First-principles data

* orthorhombic Mn5Co in Cmmm, (100) facet, slab thickness = 3.5 Å: DFT (PBEsol) surface energy per unit area 3.57 J/m^2
* tetragonal ordered In0.75Ga0.25P in I-42m, (100) facet, slab thickness = 8.7 Å: HSE06 hybrid DFT surface energy per unit area 1.03 J/m^2
* Ta2AlO6 in P42/mnm, (001) surface, 4.5 Å film: optB88-vdW (remark: doubtful: it includes the strain energy of another functional's geometry) surface energy per unit area 2.86 J/m^2
* orthorhombic Co4Pt3Ni in Immm, (010) facet, slab thickness = 3.7 Å: HSE06 hybrid DFT (remark: doubtful: it includes the strain energy of another functional's geometry) surface energy per unit area 1.78 J/m^2
* CaYSeS in R3m, (11-20) surface, 7.9 Å film: HISS (remark: doubtful: it includes the strain energy of another functional's geometry) surface energy per unit area 1.05 J/m^2
* tetragonal YBiV2O8 in I-4m2, (100) facet, slab thickness = 10.8 Å: DFT (PBEsol) surface energy per unit area 0.45 J/m^2
* Ti2InAl in P4/mmm, (110) surface, 6.1 Å film: DFT (PBEsol) surface energy per unit area 1.64 J/m^2
* hexagonal La3MnGa3Ge2 in P-62m, (10-10) facet, slab thickness = 18.7 Å: DFT (PBEsol) (remark: not the ground state) surface energy per unit area 1.06 J/m^2
* hexagonal YAuIn in P-62m, (10-10) facet, slab thickness = 19.8 Å: r2SCAN meta-GGA surface energy per unit area 1.36 J/m^2
* Co3Al4 in R-3m, (10-11) surface, 6.8 Å film: HSE06 hybrid DFT (remark: doubtful: it includes the strain energy of another functional's geometry) surface energy per unit area 1.48 J/m^2
* WSi2C3 in Imm2, (010) surface, 9.6 Å film: r2SCAN meta-GGA surface energy per unit area 1.45 J/m^2
* alpha-TeO2 in P41212, (101) surface, 8.1 Å film: DFT (PBEsol) surface energy per unit area 0.37 J/m^2
* CaLaPd2As2 in P-3m1, (11-20) surface, 6.4 Å film: r2SCAN meta-GGA surface energy per unit area 1.25 J/m^2
* tetragonal Ti2Ni2Sn in P42/mnm, (100) facet, slab thickness = 6.7 Å: MACE-MPA-0 (machine-learned potential) surface energy per unit area 1.68 J/m^2
* Cu7Al in R-3m, (11-20) surface, 5.2 Å film: PET-OMat-S (machine-learned potential) surface energy per unit area 1.50 J/m^2
* Ti5NiGa4 in P4/mmm, (110) surface, 5.9 Å film: r2SCAN meta-GGA surface energy per unit area 1.70 J/m^2